Calculated properties

ordered In0.5Al0.5N [P3m1], ε_biax = -0.5% in the (0001) plane by GGA-PBEsol -> strain energy 0.689 meV/atom, direction-averaged in-plane stress σ_ip (positive for tension) -1.611 GPa
Li2BaTa2O7 [I4/mmm], +1.5% uniaxial strain along [110] by GGA-PBEsol -> strain energy 1.995 meV/atom, uniaxial stress (tension positive) 3.675 GPa
C7PbSi4 [P-6], +0.75% uniaxial deformation along [1-100] by PBE+D3(BJ) -> strain energy 1.056 meV/atom, uniaxial stress (tension positive) 3.438 GPa
AlAs2Ga2Sb [Cm], shear strain of +2.25% between the [001] and [010] directions by PET-MAD-S 1.6 (machine-learned potential) -> strain energy 1.268 meV/atom, tangential stress 0.748 GPa
O7ScSi2Y [C2], ε_biax = +1% in the (001) plane by GGA-PBE -> strain energy 1.515 meV/atom, direction-averaged in-plane stress σ_ip (positive for tension) 2.130 GPa
NbTi3O8 [P2/m], +1.5% shear strain between [010] and [001] by PET-OMAD-S (machine-learned potential) -> strain energy 0.780 meV/atom, tangential stress 1.574 GPa
AlNbO6Pb2 [P4/mmm], ε_biax = +2% in the (100) plane by GGA-PBE -> strain energy 8.796 meV/atom, direction-averaged in-plane stress σ_ip (positive for tension) 5.701 GPa
SiGe3N4O2 [P1], +0.8% uniaxial strain along [010] by MACE-MPA-0+D3(BJ) (machine-learned potential) -> strain energy 0.397 meV/atom, uniaxial stress (tension positive) 1.151 GPa